First-principles data

According to LAK on r²SCAN+rVV10 geometries, 2H-MoTe2 (P63/mmc) with As on 2.08% of the Te sites (5.4×10²⁰ cm⁻³) (bulk layered crystal, periodic array of neutral dopants, at the undoped r2SCAN+rVV10 lattice, no spin-orbit coupling) (remark: not checked against measurements) has an energy of the conduction valley at K relative to the band edge (undoped host) of 0.172 eV, a change on doping in the energy of the conduction valley at K relative to the band edge of -0.018 eV, a depth of the valence valley at K below the valence band edge (undoped host) of 0.025 eV and a change on doping in the depth of the valence valley at K below the valence band edge of 0.096 eV.
At the HSE06 on r²SCAN+rVV10 geometries level, 2H-MoS2 (P63/mmc) with Ta on 12.5% of the Mo sites (2.3×10²¹ cm⁻³) (bulk layered crystal, periodic array of neutral dopants, at the undoped r2SCAN+rVV10 lattice, no spin-orbit coupling) (remark: not checked against measurements) shows an energy of the conduction valley at K relative to the band edge (undoped host) of 0.002 eV.